Computed values

As measured, GaAs (cubic, F-43m) has a bulk modulus of 75 GPa. When rock-salt GaAs is calculated with r2SCAN meta-GGA, the bulk modulus is 85 GPa.
When Sc2In2AlN5 (No. 160) is calculated with PET-OMat-S+D3(BJ) (machine-learned potential), the bulk modulus is 196 GPa.
When MgCdZn2Se4 (Pm) is calculated with DFT (PBEsol), the bulk modulus is 56 GPa.
When ScCu2AlO4 (No. 164) is calculated with DFT-LDA, the bulk modulus is 174 GPa.